CsPt$_{5}$GaTe$_{2}$ (P4/mmm, #123), (001) surface, alternate slab termination
functional: r2SCAN+rVV10
γ$_{surf}$: 0.60 J/m^2

CsLi$_{2}$F$_{3}$ (P4/mmm, #123)
functional: r²SCAN
high-frequency dielectric constant ε$_{∞}$ (r2SCAN): 2.23